Calculated properties

Calculations on a single gas-phase pair of neutral Ne and Sn atoms (lowest electronic state found, classical scattering by the repulsive part of the potential, Ne striking Sn at rest, by laboratory energy) with scalar-relativistic r²SCAN (remark: not checked against measurements) yield a nuclear stopping cross section (at 117 eV) of 100 eV Å², a nuclear stopping cross section (at 351 eV) of 180 eV Å², a nuclear stopping cross section (at 1170 eV) of 292 eV Å² and a nuclear stopping cross section (at 3510 eV) of 412 eV Å².
Calculations on a Ru interstitial in alpha-Al2O3 (net spin 1 μB at charge -1 and 0 μB at charge -2) with DD-r²SCAN (remark: one charge is never the lowest (negative U)) yield a mass-weighted displacement ΔQ between the charge states (-1/-2) of 4.28 amu^½ Å and a largest displacement of an atom between the charge states (-1/-2) of 0.38 Å.
With rev-vdW-DF2, we obtain for the reaction AlI3* + CuCl* → AlClI3* + Cu* on the Al-terminated θ-CuAl2(001) surface (remark: this method missed its lab check; further bonds break past the saddle; the top lies below the separated reactants or products) an activation barrier from the separately adsorbed reactants of 0.07 eV.
Calculations on a W interstitial in rutile GeO2 in P42/mnm with r²SCAN with HSE06 band edges (remark: a lower state may be missing; the guest may have taken a host atom's site; spin-orbit coupling matters here, and is left out; less sure for a partly filled d or f shell; an unsure finite-size correction; the host's gap may be too narrow) yield a transition level above valence band (+6/+5) of 1.32 eV and a transition level below conduction band (+6/+5) of 2.43 eV.
Calculations on orthorhombic ZrSi in Cmcm (stoichiometric crystal) with PBEsol + transition-state theory with r²SCAN vibrations (remark: the same calculation in r2SCAN missed its lab check on diffusion in compounds; a lower path may exist) yield a Arrhenius activation energy at 300 °C of the net-transport (not tracer) diffusivity of Si (along a) of 5.91 eV, a log10 of the net-transport (not tracer) diffusivity of Si in cm²/s at 100 °C (along a) of -78.8, a log10 of the net-transport (not tracer) diffusivity of Si in cm²/s at 300 °C (along a) of -50.9 and a log10 of the net-transport (not tracer) diffusivity of Si in cm²/s at 400 °C (along a) of -43.2.
With optB88-vdW//rev-vdW-DF2, we obtain for the reaction Mo(CH3C(CH2)(CH3)N)* → Mo* + CH3C(CH2)(CH3)N* on Mo(111) (remark: the same calculation in rev-vdW-DF2 missed its lab check) an activation barrier from the adsorbed reactant of 0.75 eV.
Calculations on interstitial copper at an intrinsic stacking fault on the (111) plane of cubic ZnSe in F-43m (charge +1) with HSE06 on r²SCAN geometries (remark: not checked against measurements) yield a segregation energy (on the lowest site in the fault, negative if bound, from the side of the polar fault on which the guest's energy is lower) of 0.112 eV and a segregation energy (on the lowest site near the fault, negative if bound, from the side of the polar fault on which the guest's energy is lower) of -0.005 eV.
Calculations on Cl migration by the interstitial mechanism in Rh in Fm-3m with RPBE + harmonic transition-state theory on rescaled r²SCAN geometries and vibrations (remark: not checked against measurements; the small cell strains the interstitial, raising its energy; the small cell strains the saddle, raising its energy; most of the impurity would be trapped at vacancies, so a measured diffusivity would be lower) yield a log10 of the diffusivity in m²/s (100 °C) of -23.2, a log10 of the diffusivity in m²/s (400 °C) of -15.6, a log10 of the diffusivity in m²/s (800 °C) of -12.1, an activation energy of diffusion (Arrhenius slope at 400 °C) of 1.26 eV and a log10 of the diffusion prefactor D0 in m²/s (400 °C) of -6.2.